Calculated properties

| Crystal | Space group | Functional | Result |
|---|---|---|---|
| TiWS4 | P312, trigonal | r²SCAN+rVV10 | formation enthalpy -1.18 eV atom⁻¹ |
| V6Si4O13F2 | P-1 | derived from the RPA on the spins' coupling (on r²SCAN+U's orbitals) | RPA energy of the ferromagnetic state relative to the most stable antiparallel order 262 meV per magnetic atom |